Ca3N (space group P63/mcm), N-site O, 1 in 6; DFT-LDA (remark: doubtful: it includes the strain energy of another functional's geometry); substitutional energy -3.16 eV
WPd4(10-11) surface (space group R-3m), 7.1 Å film; GGA-PBEsol; work function Φ 4.93 eV